First-principles data

According to r2SCAN with spin–orbit coupling, holes in stannite ZnCu₂GeS₄ (space group I-42m, no. 121) (remark: The undoped crystal's own electrons and holes change the coefficient by 10 μV/K or more up to 10¹⁹ per cm³ at 900 K, and the second set's often at heavier doping and lower temperature too. Those values hang on the gap, and on giving electrons and holes the same relaxation time. r2SCAN usually makes a gap too narrow. HSE06 gives these bands a gap of 1.64 eV) has a peak thermoelectric power factor per relaxation time at 300 K of 12 ×10¹⁰ W/(m K² s), a peak thermoelectric power factor per relaxation time at 600 K of 41 ×10¹⁰ W/(m K² s) and a peak thermoelectric power factor per relaxation time at 900 K of 69 ×10¹⁰ W/(m K² s).
At the DFT (r2SCAN) level, Li$_{8}$TaNb$_{7}$O$_{24}$ (lithium tantalum niobium oxide) (space group #146) shows a u$_{rms}$,∥c(Li, 298 K) of 0.133 Å, an rms vibrational amplitude of lithium in a direction perpendicular to c at 298 K of 0.114 Å, a u$_{rms}$,∥c(Ta, 298 K) of 0.056 Å, an rms vibrational amplitude of tantalum in a direction perpendicular to c at 298 K of 0.061 Å, a u$_{rms}$,∥c(Nb, 298 K) of 0.058 Å and an rms vibrational amplitude of niobium in a direction perpendicular to c at 298 K of 0.063 Å.
According to DFT (r2SCAN), HfTi$_{2}$Ni$_{3}$PdAs$_{4}$ (space group #6) has a root-mean-square displacement of arsenic atoms along a at 298 K of 0.071 Å, a root-mean-square displacement of arsenic atoms along b at 298 K of 0.067 Å and a u$_{rms}$,∥c(As, 298 K) of 0.073 Å.
According to DFT (r2SCAN), Mg$_{7}$Si$_{8}$O$_{22}$(O$_{2}$) (space group #12) has a root-mean-square displacement of magnesium atoms along a at 298 K of 0.083 Å, a root-mean-square displacement of magnesium atoms along b at 298 K of 0.074 Å, a u$_{rms}$,∥c(Mg, 298 K) of 0.075 Å, a root-mean-square displacement of silicon atoms along a at 298 K of 0.065 Å, a root-mean-square displacement of silicon atoms along b at 298 K of 0.067 Å and a u$_{rms}$,∥c(Si, 298 K) of 0.063 Å.
According to PBEsol on HSE06 bands, conduction electrons in Mg$_{2}$GeO$_{4}$ (space group #227) has a total density-of-states effective mass at 300 K of 0.35 m0, an effective density of states N$_{eff}$ at 300 K of 0.51 ×10¹⁹ per cm³, a S (model, 1e18 cm⁻³, 300 K) of -300 uV/K, a calculated maximum power factor S²σ at T = 300 K of 6.0 μW/(cm K²), an optical dielectric constant of 3.10 and a static dielectric constant of 8.2.
According to DFT (r2SCAN), GaVO4 (space group C2/m) has a largest ω$_{LO}$ among the polar modes of 1058 cm-1.
According to r2SCAN+rVV10, CaIn2Se4 (space group Cccm) (at 600 K) has a 50% thermal conductivity accumulation frequency of 35 cm-1 and a 90% thermal conductivity accumulation frequency of 104 cm-1.
At the r2SCAN+rVV10 level, Ba$_{2}$Zr$_{6}$BCl$_{17}$ (space group #87) shows a mean onsite force constant of the barium atoms of 44 N/m, a mean onsite force constant of the zirconium atoms of 258 N/m, a mean onsite force constant of the boron atoms of 256 N/m and a mean onsite force constant of the chlorine atoms of 83 N/m.
At the HSE06 with spin–orbit coupling level, holes in 4H-SiC (space group #186) shows a Seebeck coefficient S at T = 900 K and doping concentration 1e+18 cm⁻³ of 740 uV/K, a Seebeck coefficient S at T = 900 K and doping concentration 1e+19 cm⁻³ of 542 uV/K, a Seebeck coefficient S at T = 900 K and doping concentration 1e+20 cm⁻³ of 345 uV/K and a Seebeck coefficient S at T = 900 K and doping concentration 1e+21 cm⁻³ of 157 uV/K.
At the r2SCAN with spin–orbit coupling level, electrons in InSe3 (space group P1) (remark: The undoped crystal's own electrons and holes change the coefficient by 10 μV/K or more up to 10¹⁸ per cm³ at 900 K, and the second set's often at heavier doping and lower temperature too. Those values hang on the gap, and on giving electrons and holes the same relaxation time. r2SCAN usually makes a gap too narrow. HSE06 gives these bands a gap of 1.37 eV) shows a Seebeck coefficient S at T = 300 K and doping concentration 1e+18 cm⁻³ of -388 uV/K, a Seebeck coefficient S at T = 300 K and doping concentration 1e+19 cm⁻³ of -210 uV/K, a Seebeck coefficient S at T = 300 K and doping concentration 1e+20 cm⁻³ of -90 uV/K and a Seebeck coefficient S at T = 300 K and doping concentration 1e+21 cm⁻³ of -19 uV/K.
According to hybrid DFT (HSE06), antiperovskite K$_{3}$AuO has an optical dielectric constant of 3.67, a refractive index of 1.92, a birefringence Δn of 0.000, a sub-gap reflectivity R of 0.099 and an α$_{e}$ of 15.6 Å³ per formula unit.
At the r2SCAN+U level, CaCrSi$_{2}$O$_{6}$ (space group #15) (remark: has imaginary modes; without LO-TO splitting) shows a highest-frequency Γ mode without LO–TO splitting of 1054 cm-1.
According to DFT (r2SCAN), sodalite-type Li$_{4}$Be$_{3}$(AsO$_{4}$)$_{3}$Cl (at a temperature of 300 K) has a 50% thermal conductivity accumulation frequency of 53 cm-1 and a 90% thermal conductivity accumulation frequency of 103 cm-1.
According to r2SCAN+U, SrBiFeTiO$_{6}$ (space group #146) has a centroid of the Sr-projected phonon DOS of 132 cm-1, a centroid of the Bi-projected phonon DOS of 99 cm-1, a centroid of the Fe-projected phonon DOS of 247 cm-1, a centroid of the Ti-projected phonon DOS of 324 cm-1 and a centroid of the O-projected phonon DOS of 392 cm-1.
At the DFT (r2SCAN) level, MgZnS2 (space group R3m) shows a vibrational frequency with the highest IR intensity of 364 cm-1, an I$_{IR}$ of the strongest band of 456 km/mol, a total infrared intensity of 1324 km/mol and a largest ω$_{LO}$ among the polar modes of 415 cm-1.
According to r2SCAN+U, NiSiO3 (space group C2/c) has a magnetization M of 0.00 μB/atom.